First-principles data

Zr2HfCN2 (C2), uniaxial strain ∥ [010]: +2.4%; PET-OMat-S (machine-learned potential); atomic volume: 12.4 A^3/atom
Ga2Cd3Pt3 (Pmm2); PBE; cell parameter a: 4.162 Å; lattice parameter b: 7.327 Å; cell parameter along the c axis: 4.895 Å; theoretical density: 11.81 g/cm^3; mean nearest-neighbour (NN) spacing: 2.623 Å
ZrGe2SiO8 (Cmmm); AM05 (remark: doubtful: it includes the strain energy of another functional's geometry); total energy with respect to the Cmm2-ordered phase: -16.72 meV/atom
In6CS (P-6m2); PBEsol; atomic volume: 27.2 A^3/atom